[transition-state theory on HSE06-D3(BJ)//r2SCAN+rVV10] otherwise H-passivated Si(110) surface, reaction SiHCl3(g) → SiCl3* + H* (dissociative adsorption) at two bonded surface atoms (bare Si and bare Si), A = 1.25 nm² per surface cell (remark: r2SCAN+rVV10 missed its lab check on barriers): log10 of the gas-surface reaction rate in s⁻¹ per free site at a reactant gas pressure of 1 Torr and 400 °C = 0.5, log10 of the gas-surface reaction rate in s⁻¹ per free site at a reactant gas pressure of 1 Torr and 600 °C = 0.7, log10 of the gas-surface reaction rate in s⁻¹ per free site at a reactant gas pressure of 1 Torr and 800 °C = 0.8, log10 of the gas-surface reaction rate in s⁻¹ per free site at a reactant gas pressure of 1 Torr and 1000 °C = 1.0, log10[k(400 °C)/s⁻¹], starting from the adsorbed state = 7.6, log10[k(600 °C)/s⁻¹], starting from the adsorbed state = 8.5
[transition-state theory on ωB97M-V//r2SCAN+rVV10 with a CCSD(T) cluster correction] α-cristobalite SiO2(101) with 4.9 single Si-OH groups per nm², reaction O-SiMe2(NMe2)* + H → O-SiMe(NMe2)* + CH4 (ligand's removal by a hydrogen atom; following O-H* + SiMe2(NMe2)2 → O-SiMe2(NMe2)* + HNMe2; the grafted Si is bonded to one O of the surface), A = 1.63 nm² per surface cell (remark: not checked against measurements): log10 of the gas-surface reaction rate in s⁻¹ per free site at a reactant gas pressure of 1 Torr and 100 °C = -14.4, log10 of the gas-surface reaction rate in s⁻¹ per free site at a reactant gas pressure of 1 Torr and 200 °C = -10.3, log10 of the gas-surface reaction rate in s⁻¹ per free site at a reactant gas pressure of 1 Torr and 300 °C = -7.5, log10 of the gas-surface reaction rate in s⁻¹ per free site at a reactant gas pressure of 1 Torr and 400 °C = -5.6